Calculated properties

Formula; Space group; System; Method; Remark; Electron effective mass m* [m0]
Cs₂AgSbBr₆ double perovskite; Fm3̄m; -; PBEsol; -; 0.26
ordered GaP₀.₂As₀.₈; R3m; (0001) in-plane biaxial strain of +1.5%, no out-of-plane cell relaxation; PBEsol; -; 0.03
AlTaO4; Pbcn; +2% uniaxial strain along [010]; PBE; -; 0.88
Hf₂SnO₆; P3̄m1; -; PBE; -; 0.60
ordered GeSe₀.₂₅Te₀.₇₅; C2/m; -; r2SCAN; doubtful: the gap is so narrow that the bands may be inverted; 0.04
LuTaO₄; P4̄m2; -; PBE; doubtful; 0.70
MgCdZn₂O₄; Amm2; under uniaxial strain of +0.75% in the [010] direction; PBE+D4; -; 0.17
ordered Ge₀.₂₅Si₀.₇₅C; P3m1; under uniaxial strain of -0.75% in the [0001] direction; GFN1-xTB (tight binding); -; 0.61